DFT results

formula & space group & system & theory & result \\
\hline
Al1 As1 In3 Sb3 & Pmmm & +0.8% uniaxial strain along [100] & PBE & first-shell Al bond distance (max.) 2.944 Å; mean transverse normal strain -0.288 % \\
Al1 B3 N4 & Pmm2 & - & PBE+D3(BJ) & first-shell Al bond distance (max.) 1.699 Å \\
Al1 Ga2 In1 O6 & Cm & +1.6% biaxial strain in the (001) plane & PBE & first-shell Al bond distance (max.) 1.855 Å; strain along the (001) plane normal -1.090 % \\
Al1 Sn3 V12 & Pmmm & +0.75% biaxial strain in the (100) plane & r2SCAN & first-shell Al bond distance (max.) 2.725 Å; strain along the (100) plane normal -0.938 % \\
Ru4Cu3Al3 & C2/m & +1.5% biaxial strain in the (001) plane & r2SCAN & first-shell Al bond distance (max.) 3.031 Å; strain along the (001) plane normal -1.930 % \\
Ga2AlInAsBi3 & Cm & -1% uniaxial strain along [010] & PBEsol & first-shell Al bond distance (max.) 2.837 Å; mean transverse normal strain 0.321 % \\
Ga7AlP3As5 & Pm & +1% biaxial strain in the (001) plane & PBEsol & first-shell Al bond distance (max.) 2.456 Å; strain along the (001) plane normal -0.462 % \\
ordered AlP$_{0.5}$As$_{0.5}$ & Pmn2$_{1}$ & +0.8% biaxial strain in the (001) plane & PBEsol & first-shell Al bond distance (max.) 2.465 Å; strain along the (001) plane normal -0.406 % \\
Al1 Ga1 O3 & Cm & +0.75% biaxial strain in the (001) plane & PBEsol & first-shell Al bond distance (max.) 2.015 Å; strain along the (001) plane normal -0.431 % \\
Al2 Cu2 Se3 Te1 & C2 & +1.6% uniaxial strain along [100] & PBE & first-shell Al bond distance (max.) 2.627 Å; mean transverse normal strain -0.528 % \\
Sb2TiAlO6 & Pmm2 & at 7.5 GPa & PBEsol & first-shell Al bond distance (max.) 1.893 Å; volumetric strain -7.286 % \\
Al1 O6 Ru1 Sb2 & C2/m & at 6 GPa & PBEsol & first-shell Al bond distance (max.) 1.937 Å; volumetric strain -3.783 % \\
InAlAsSb & Pmm2 & +1% biaxial strain in the (001) plane & PBE & first-shell Al bond distance (max.) 2.682 Å; strain along the (001) plane normal -1.015 % \\
Al4 Nb1 Sb4 Sc2 V1 & C222 & +1.6% biaxial strain in the (010) plane & PBEsol & first-shell Al bond distance (max.) 3.626 Å; strain along the (010) plane normal -0.602 % \\
ordered Ga$_{0.75}$Al$_{0.25}$N & Pm & -2% biaxial strain in the (001) plane & PBE & first-shell Al bond distance (max.) 1.900 Å; strain along the (001) plane normal 1.242 % \\
Al2 Cu1 O2 S2 & Imma & - & PBEsol & first-shell Al bond distance (max.) 1.952 Å \\